Computed values

| crystal | case | method | remark | segregation energy from a substitutional site in bulk NiAl (negative if bound) [eV] |
|---|---|---|---|---|
| W substituting for Ni at the Σ5 (310)[001] symmetric tilt grain boundary in CsCl-type NiAl | substituting for Ni 2.0 Å from the boundary plane, one solute atom per 0.78 nm² | r²SCAN | not checked against measurements | -0.56 |